DFT results

At the AM05 level, CaSc2Pt3 (P4/mmm) shows a volume of 18 Å³/atom.